TiHfCN (space group R3m), Zr(Hf) center, substitution level 1/7; DFT-PBE; average DOS within approximately ±0.4 eV of the Fermi level: 0.301 states/eV per atom
Ag3In4Sb (space group Pm); DFT (LDA); average DOS within approximately ±0.4 eV of the Fermi level: 0.364 states/eV per atom
FeCo2Ni (space group Cmmm), Al substituting for Ni, 25% Al; DFT-r2SCAN; average DOS within approximately ±0.4 eV of the Fermi level: 0.869 states/eV per atom; spin polarization near the Fermi level: -65.88 %; total spin magnetic moment of the cell: 27.34 Bohr magnetons; largest local spin magnetic moment μ_spin: 2.916 Bohr magnetons
SnSiGe2 (space group Pm), Co(Si) center (site 1 of 3), substitution level 1/6; r2SCAN+rVV10; average DOS within approximately ±0.4 eV of the Fermi level: 0.220 states/eV per atom